Computed values

Within r2SCAN+rVV10, non-crystalline Si$_{0.52}$N$_{0.38}$O$_{0.1}$ (mass density 2.454 g cm⁻³) (remark: a learned potential made the glass) is found to have a Young's modulus of 149 GPa, a mean bond length of 1.870 Å, a formation energy of -1.01 eV/atom and a pressure of -3.9 GPa.
Within r2SCAN+rVV10, amorphous Ga17Se59Te24 (remark: a learned potential made the glass) is found to have a density of 4.891 g/cm³, a Young's modulus of 20.0 GPa, a mean coordination of 2.53, a mean bond length of 2.503 Å and a formation energy of -0.193 eV/atom.
Within r2SCAN with HSE06's shift, amorphous Ge28Sb27Te39Se6 (remark: a learned potential made the glass; this method failed a lab check: Tauc gap, between like materials) is found to have a calculated Tauc gap of 0.513 eV.
non-crystalline hafnium yttrium lanthanum oxynitride (Hf$_{0.45}$Y$_{0.31}$La$_{0.24}$O$_{0.69}$N$_{0.69}$) was studied in r2SCAN (remark: a learned potential made the glass), where its static dielectric constant equals 22.6.
non-crystalline Zn$_{0.42}$Ga$_{0.3}$Sn$_{0.14}$W$_{0.14}$O$_{1.57}$ was studied in r2SCAN with HSE06's shift (remark: a learned potential made the glass), where its calculated Tauc gap equals 3.46 eV and its refractive index at 633 nm equals 1.966.
non-crystalline In$_{0.5}$Zn$_{0.32}$Sn$_{0.11}$Ge$_{0.07}$O$_{1.43}$ was studied in r2SCAN+rVV10 (remark: a learned potential made the glass), where its density equals 6.307 g/cm³, its Young's modulus equals 100 GPa, its mean coordination of the cations equals 5.09, its mean bond length equals 2.077 Å and its formation energy equals -1.72 eV/atom.
Within r2SCAN with HSE06's shift, non-crystalline Ta$_{0.54}$Ge$_{0.46}$O$_{2.27}$ (remark: a learned potential made the glass) is found to have a calculated Tauc gap of 5.03 eV and a refractive index at 633 nm of 1.900.
Within r2SCAN, a-Fe$_{0.68}$P$_{0.17}$Ga$_{0.15}$ (remark: a learned potential made the glass) is found to have a density of 7.228 g/cm³, a mean coordination of 11.9, a mean bond length of 2.580 Å and a formation energy of -0.0992 eV/atom.